DFT results

We ran DFT-HSE06 on In$_3$BSbPAs$_2$ [Cm, monoclinic] and found that its formation energy from the elements is 0.01 eV per atom.
When calcium copper phosphide (CaCu$_2$P$_2$) [P$\bar{3}$m1, trigonal] is calculated with DFT-r2SCAN, the formation energy from the elements is -0.58 eV per atom.
When LaHfN2 [R-3m] is calculated with DFT-HSE06, the formation energy from the elements is -1.64 eV per atom.
We ran DFT-r2SCAN on Ba$_2$ZrGeO$_6$ [Fm$\bar{3}$m, cubic] and found that its formation energy from the elements is -3.07 eV per atom.
We ran DFT-r2SCAN on Zr$_4$GeC$_2$S [P$\bar{6}$m2, hexagonal] and found that its formation energy from the elements is -1.26 eV per atom.
We ran r²SCAN+rVV10 on NbTaS$_3$Se [P3m1, trigonal] and found that its formation energy from the elements is -1.18 eV per atom.
When SrB2C2 [I4/mcm] is calculated with DFT-PBEsol, the formation energy from the elements is -0.31 eV per atom.
We ran DFT-r2SCAN on TiWMo2Si8 [Pmmm] and found that its formation energy from the elements is -0.41 eV per atom.
We ran OFR2 on zirconium cadmium nitride (Zr$_2$CdN) [Cmcm, orthorhombic] and found that its formation energy from the elements is -1.12 eV per atom.
When Ca$_2$Zn$_2$SeS$_3$ [C2, monoclinic] is calculated with BEEF-vdW, the formation energy from the elements is -1.36 eV per atom.
We ran DFT-PBEsol on strontium nickel ruthenium germanide (SrNiRuGe$_2$) [I$\bar{4}$m2, tetragonal] and found that its formation energy from the elements is -0.52 eV per atom.
We ran WC on gold indium antimonide (Au$_3$InSb$_2$) [I4/mmm, tetragonal] (remark: doubtful: it includes the strain energy of another functional's geometry) and found that its formation energy from the elements is -0.08 eV per atom.
We ran DFT-r2SCAN on Ca$_3$STe$_2$ [P$\bar{3}$m1, trigonal] and found that its formation energy from the elements is -2.05 eV per atom.
When K$_3$Na$_3$Sb$_2$AsH$_3$ [R3, rhombohedral] is calculated with optB88-vdW (remark: doubtful: it includes the strain energy of another functional's geometry), the formation energy from the elements is -0.35 eV per atom.
We ran DFT-HSE06 on La$_2$CuAgPt$_4$Zn$_4$ [P2/m, monoclinic] and found that its formation energy from the elements is -0.74 eV per atom.
We ran DFT-r2SCAN on intermetallic AlSc$_2$Zr [P4/mmm, tetragonal] and found that its formation energy from the elements is -0.27 eV per atom.
When Li$_2$MgPbSe$_3$S [P1, triclinic] is calculated with DFT (LDA), the formation energy from the elements is -0.86 eV per atom.
When CsPN$_2$ [Fd$\bar{3}$m, cubic] is calculated with PET-MAD-S 1.6 (machine-learned potential), the formation energy from the elements is -0.56 eV per atom.
When Ca$_2$Ge$_2$PAs$_3$ [C2, monoclinic] is calculated with DFT-HSE06, the formation energy from the elements is -0.57 eV per atom.
When Ge$_3$PbC$_4$ [Pm, monoclinic] is calculated with DFT-HSE06, the formation energy from the elements is 1.00 eV per atom.
We ran DFT-PBEsol on magnesium molybdenum oxide (MgMoO$_4$) [Cmcm, orthorhombic] and found that its formation energy from the elements is -2.37 eV per atom. Measurements on MgMoO4 (C2/m) find a formation enthalpy of -1400.8 kJ/mol (298 K).
We ran DFT-PBEsol on sodium copper aluminum selenide (NaCuAl$_2$Se$_4$) [I$\bar{4}$, tetragonal] and found that its formation energy from the elements is -0.75 eV per atom.
We ran DFT-r2SCAN on dysprosium cobalt silicide (DyCoSi) [P4/nmm, tetragonal] and found that its formation energy from the elements is -0.65 eV per atom.
We ran OFR2 on PbCd3Se2Te2 [Cm] and found that its formation energy from the elements is -0.49 eV per atom.